Computed values

According to r²SCAN on HSE06 geometries, a vacant Si site in beta-silicon nitride (charge -1, spin 1/2, about C1 symmetry, nucleus: N with 2 Si at 1.63 Å, 3.18 Å from the atom with the most spin) has a quadrupole coupling eQVzz/h of ¹⁴N of 0.76 MHz and a net spin on the atom (in its Voronoi cell) of 0.049 electrons. According to PBEsol on HSE06 geometries, interstitial N in wurtzite gallium nitride (charge +1, spin 1, about Cs symmetry, nucleus: N with 4 Ga at 1.90 to 1.96 Å, 2.85 Å from the atom with the most spin, mean of 2 alike) (remark: the sign means little, as η is near 1) has a quadrupole coupling eQVzz/h of ¹⁴N of -0.47 MHz.